Simulation summary

According to r²SCAN, intermetallic Sr2Ag6Al3 (R-3c, No. 167) has a minimum silver–aluminum bond distance d_min of 2.65 Å and a minimum strontium–silver bond distance d_min of 3.29 Å.

According to r²SCAN, Na3LiSb2S6 (C2/m) has a minimum antimony–sulfur bond distance d_min of 2.63 Å, a minimum lithium–sulfur bond distance d_min of 2.68 Å and a minimum sodium–sulfur bond distance d_min of 2.84 Å.

At the r²SCAN level, intermetallic CaPt5 (P6/mmm, No. 191) shows a nearest-neighbour Pt–Pt distance of 2.68 Å and a minimum calcium–platinum bond distance d_min of 3.09 Å.

At the r²SCAN level, HfTiPd2Sn2 (Pm) shows a minimum palladium–tin bond distance d_min of 2.66 Å, a minimum titanium–palladium bond distance d_min of 2.67 Å and a minimum hafnium–palladium bond distance d_min of 2.71 Å.

According to r²SCAN, MgNbGa2 (P4/mmm) has a minimum magnesium–gallium bond distance d_min of 2.83 Å and a minimum niobium–gallium bond distance d_min of 2.83 Å.

According to r²SCAN, YbPb3 (Pm-3m) has a minimum ytterbium–lead bond distance d_min of 3.44 Å.

According to r²SCAN+rVV10, YAg3Te3 (yttrium silver telluride) (R-3, No. 148) has a minimum silver–tellurium bond distance d_min of 2.79 Å and a minimum yttrium–tellurium bond distance d_min of 3.08 Å.

At the r²SCAN level, RhTi2Te4 (rhodium titanium telluride) (C2/m, No. 12) shows a minimum rhodium–tellurium bond distance d_min of 2.71 Å and a minimum titanium–tellurium bond distance d_min of 2.73 Å.

At the r²SCAN level, ScHf2Zr (R3m) shows a minimum hafnium–zirconium bond distance d_min of 3.14 Å and a minimum scandium–hafnium bond distance d_min of 3.20 Å.

At the r²SCAN level, Tl2Cd2UO6 (thallium cadmium uranium oxide) (C2/m, No. 12) shows a minimum uranium–oxygen bond distance d_min of 2.09 Å, a minimum cadmium–oxygen bond distance d_min of 2.33 Å and a minimum thallium–oxygen bond distance d_min of 2.80 Å.

At the r²SCAN level, intermetallic V2RuPt2 (C2/m, No. 12) shows a minimum vanadium–ruthenium bond distance d_min of 2.62 Å and a minimum vanadium–platinum bond distance d_min of 2.64 Å.

At the r²SCAN+rVV10 level, BaZnBiAs (barium zinc bismuth arsenide) (I4/mmm, No. 139) shows a minimum zinc–arsenic bond distance d_min of 2.61 Å, a nearest-neighbour Bi–Bi distance of 3.12 Å and a minimum barium–arsenic bond distance d_min of 3.45 Å.

At the r²SCAN+rVV10 level, CdLiSI (R3m, No. 160) shows a minimum lithium–sulfur bond distance d_min of 2.36 Å, a minimum cadmium–sulfur bond distance d_min of 2.53 Å and a minimum lithium–iodine bond distance d_min of 2.71 Å.

At the r²SCAN+rVV10 level, Cs2Bi2USe6 (cesium bismuth uranium selenide) (C2/m, No. 12) shows a minimum uranium–selenium bond distance d_min of 2.85 Å, a minimum bismuth–selenium bond distance d_min of 2.94 Å and a minimum cesium–selenium bond distance d_min of 3.59 Å.

According to r²SCAN+U, K2WF6 (P42/mnm) has a minimum tungsten–fluorine bond distance d_min of 1.96 Å and a minimum potassium–fluorine bond distance d_min of 2.59 Å.

According to r²SCAN+U, Mo3VFeMgO14 (P21, No. 4) has a minimum vanadium–oxygen bond distance d_min of 1.61 Å, a minimum molybdenum–oxygen bond distance d_min of 1.69 Å, a minimum iron–oxygen bond distance d_min of 1.94 Å and a minimum magnesium–oxygen bond distance d_min of 2.00 Å.

At the r²SCAN+rVV10 level, zinc perrhenate (ZnRe2O8) (P-3m1, No. 164) shows a minimum rhenium–oxygen bond distance d_min of 1.71 Å and a minimum zinc–oxygen bond distance d_min of 2.04 Å.

At the r²SCAN level, ZrZnSi (zirconium zinc silicide) (P-6m2, No. 187) shows a minimum zinc–silicon bond distance d_min of 2.29 Å and a minimum zirconium–zinc bond distance d_min of 2.93 Å.

At the r²SCAN level, SrOsO5 (strontium osmium oxide) (Cc, No. 9) shows a minimum osmium–oxygen bond distance d_min of 1.76 Å and a minimum strontium–oxygen bond distance d_min of 2.54 Å.

According to r²SCAN+rVV10, Sr8Bi5Sb (strontium bismuth antimonide) (I-4, No. 82) has a minimum strontium–antimony bond distance d_min of 3.34 Å and a minimum strontium–bismuth bond distance d_min of 3.38 Å.

According to r²SCAN+rVV10, Cu2InBr8 (copper indium bromide) (C2/m, No. 12) has a minimum copper–bromine bond distance d_min of 2.32 Å and a minimum indium–bromine bond distance d_min of 2.65 Å.

At the r²SCAN level, intermetallic V5IrPt4 (P4/mmm, No. 123) shows a minimum vanadium–iridium bond distance d_min of 2.65 Å, a nearest-neighbour Pt–Pt distance of 2.71 Å and a nearest-neighbour V–V distance of 2.71 Å.

According to r²SCAN+U, Mg14CoFeO16 (Pmmm) has a minimum magnesium–oxygen bond distance d_min of 2.06 Å, a minimum cobalt–oxygen bond distance d_min of 2.08 Å and a minimum iron–oxygen bond distance d_min of 2.10 Å.

At the r²SCAN+U level, Na3CoPd3O8 (sodium cobalt palladium oxide) (C2/m, No. 12) shows a minimum palladium–oxygen bond distance d_min of 2.03 Å, a minimum cobalt–oxygen bond distance d_min of 2.05 Å and a minimum sodium–oxygen bond distance d_min of 2.28 Å.

According to r²SCAN, K3TlBe2F8 (potassium thallium beryllium fluoride) (P-3m1, No. 164) has a minimum beryllium–fluorine bond distance d_min of 1.52 Å, a minimum potassium–fluorine bond distance d_min of 2.45 Å and a minimum thallium–fluorine bond distance d_min of 2.70 Å.

At the r²SCAN+rVV10 level, MnPdTe4 (manganese palladium telluride) (C2/m, No. 12) shows a minimum palladium–tellurium bond distance d_min of 2.71 Å and a minimum manganese–tellurium bond distance d_min of 2.72 Å.

According to r²SCAN+U, RbAlVF6 (Imma) has a minimum aluminum–fluorine bond distance d_min of 1.79 Å, a minimum vanadium–fluorine bond distance d_min of 2.06 Å and a minimum rubidium–fluorine bond distance d_min of 2.88 Å.

According to r²SCAN, Ti3CO2 (Fddd, No. 70) has a minimum titanium–carbon bond distance d_min of 2.06 Å and a minimum titanium–oxygen bond distance d_min of 2.15 Å.

At the r²SCAN+rVV10 level, CuBaSbSe3 (P21/m, No. 11) shows a minimum copper–selenium bond distance d_min of 2.45 Å, a minimum antimony–selenium bond distance d_min of 2.82 Å and a minimum barium–selenium bond distance d_min of 3.24 Å.

According to r²SCAN, LiAg4Cl7 (lithium silver chloride) (Cm, No. 8) has a minimum lithium–chlorine bond distance d_min of 2.43 Å and a minimum silver–chlorine bond distance d_min of 2.51 Å.

According to r²SCAN+rVV10, Tl4Dy3TmS8 (thallium dysprosium thulium sulfide) (R-3m, No. 166) has a minimum thulium–sulfur bond distance d_min of 2.71 Å, a minimum dysprosium–sulfur bond distance d_min of 2.74 Å and a minimum thallium–sulfur bond distance d_min of 3.20 Å.

At the r²SCAN+U level, Cd2AuPuO6 (cadmium gold plutonium oxide) (C2/m, No. 12) shows a minimum plutonium–oxygen bond distance d_min of 1.89 Å, a minimum gold–oxygen bond distance d_min of 1.99 Å and a minimum cadmium–oxygen bond distance d_min of 2.19 Å.